Computed values

Task: estimate the ωB97M-V without VV10//ωB97X-D3(BJ) result for gaseous PH2(OiPr) (name: isopropoxyphosphine) (remark: not checked against measurements).
Answer: mean static electronic polarizability 10.4 Å³

Q: What does rev-vdW-DF2 give for adsorbed CHCHCHC on Al/Rh-terminated RhAl(110)?
A: The net Bader charge on the adsorbate is -1.22 e, the work function change on adsorption (one adsorbate per 1.01 nm²) is -0.50 eV and the highest harmonic wavenumber of the adsorbate is 3047 cm-1.

Task: estimate the r²SCAN with a full core hole result for an O atom (neighbours Ga at 1.83 Å (which has 4 O), Ga at 1.92 Å (5 O), Ga at 1.93 Å (4 O)) in a-Ga2O3 (pristine, quenched model 2, 1 eV broadening, energies calibrated against the measured ZnO peak) (remark: such values missed their lab check; a learned potential made the glass).
Answer: onset of the O K-edge absorption (where the cross-section reaches 0.25 Mb) 532.83 eV, centroid of the O K-edge absorption (over 528 to 548 eV) 539.08 eV, peak energy of the O K-edge absorption (1st of 4 peaks) 534.2 eV, peak energy of the O K-edge absorption (2nd of 4 peaks) 536.9 eV, peak energy of the O K-edge absorption (3rd of 4 peaks) 538.7 eV and peak energy of the O K-edge absorption (4th of 4 peaks) 546.4 eV

Q: What does transition-state theory on ωB97M-V//r²SCAN+rVV10 give for methylsilane adsorbed on dried amorphous SiO2, with strained, exposed Si and 1.4 free OH per nm² (1.45 nm² cell) (remark: not checked against measurements; one patch of a glass that a learned potential made; the slab has a lower form)?
A: The Arrhenius activation energy of molecular desorption (250 °C) is 0.35 eV, the log10 of the rate constant of molecular desorption in s⁻¹ (150 °C) is 11.0, the log10 of the rate constant of molecular desorption in s⁻¹ (250 °C) is 11.8, the log10 of the rate constant of molecular desorption in s⁻¹ (350 °C) is 12.3 and the log10 of the rate constant of molecular desorption in s⁻¹ (450 °C) is 12.6.